Calculated properties

Q: What does RPBE ΔSCF on r2SCAN+rVV10 geometries give for a surface Ir atom (bonded to 9 Ir, and to N of the adsorbate; 0.1 Å above the adsorbate-free surface's top heavy atom) beside reacted SiH2(NEt2)2 (split into C8H20N2Si (on Ir) and 2 × H (on Ir)) on clean Ir(111) (surface coverage 0.63 nm⁻²) (remark: its lab check passed, but had no case like this; other products may be lower)?
A: The Ir 4f7/2 BE (vs. EF, one-point calibration to experiment) is 60.64 eV and the Ir 4f7/2 core-level shift with respect to the substrate line is -0.17 eV.